Computed values

r2SCAN gives triclinic Ga2InMg4 (P1, #1) a first-neighbor distance r(Mg–Ga) of 2.71 Å, a Ga–Ga nearest-neighbor distance of 2.76 Å and a first-neighbor distance r(Mg–In) of 2.85 Å.

r2SCAN gives Ni9Ga2Sb (P4/mmm) a first-neighbor distance r(Ni–Ga) of 2.49 Å, a Ni–Ni nearest-neighbor distance of 2.49 Å and a first-neighbor distance r(Ni–Sb) of 2.55 Å.